## Pd$_{6}$NiCu [P4/mmm, #123], neutral antisite nickel on the copper sublattice (NiCu), 32 atoms per supercell
PBEsol+DMFT results
largest lasting moment of a d shell in the paramagnet: 0.840 μB
largest instantaneous moment of a d shell: 1.051 μB

## Mg$_{2}$Zr$_{2}$Ti(110) surface [I4/mmm, #139], d$_{slab}$ = 8.5 Å
SCAN+rVV10 results
work function: 3.7 eV

## Fe$_{5}$BrO$_{8}$ [Pm, #6], near configuration
r2SCAN results
density of states within about 0.4 eV of the Fermi level: 0.392 states/eV per atom
spin polarisation near the Fermi level: -96.65 %
net spin moment of the cell: 46 μB
largest spin moment on one atom: 3.950 μB

## alpha-Cu3V2O8 [P-1]
r2SCAN results
net magnetic moment: 0.2 μB/atom

## Ca$_{2}$PdCuP$_{2}$ [P$\bar{6}$m2, #187], neutral interstitial oxygen atom (O$_{\mathrm{i}}$), 24-atom host supercell, chemical potentials taken from the elemental phases
HSE06 results
remark: doubtful: it includes the strain energy of another functional's geometry
formation energy: -2.5 eV

## Pd$_{9}$Te$_{16}$N$_{2}$ [C2/m, #12], near configuration
N12 results
remark: doubtful: it includes the strain energy of another functional's geometry
interaction energy of the pair (negative for attraction): -0.453 eV

## Ru$_{2}$Ir$_{9}$Ni [P4/mmm, #123]
r2SCAN results
density of states within about 0.4 eV of the Fermi level: 0.944 states/eV per atom

## scheelite-type CaMoO4 [I41/a], Na substituting for Ca, 1 in 8
PBEsol results
remark: doubtful: the moment doesn't fit the electron count, so bands are partly filled on this k-mesh
net spin moment of the cell: 0.528 μB
largest spin moment on one atom: 0.022 μB

## B$_{4}$PAsBiSb [Pm, #6]
HSE06 results
volume: 16 Å³/atom

## Th2S2SeH2 [R-3m], sheet, 2 layers
TASK results
electron affinity: 4.0 eV

## TiNbZn$_{2}$ [P4/mmm, #123], neutral interstitial nitrogen atom (N$_{\mathrm{i}}$), 32-atom host supercell, chemical potentials taken from the elemental phases
PBEsol results
formation energy: -1.9 eV

## Y$_{3}$PBi$_{2}$ [P$\bar{3}$m1, #164]
PET-OMAD-S (machine-learned potential) results
bulk modulus: 68 GPa

## Fe3Co5 [I4/mmm]
PBEsol results
formation energy: 0.0 eV/atom

## Hf$_{4}$Ta$_{4}$MnRu$_{7}$ [P$\bar{4}$3m, #215]
HSE06 results
remark: doubtful: it includes the strain energy of another functional's geometry
formation energy: -0.6 eV/atom

## SrCaAg4Al4 [Imma]
HSE06 results
density of states within about 0.4 eV of the Fermi level: 0.428 states/eV per atom
energy of mixing from SrAg2Al2 and CaAg2Al2 in the P4/nmm structure: 0.111 meV/atom

## V$_{2}$CuGa(010) surface [P2$_{1}$/m, #11], d$_{slab}$ = 4.7 Å
LDA results
work function: 4.3 eV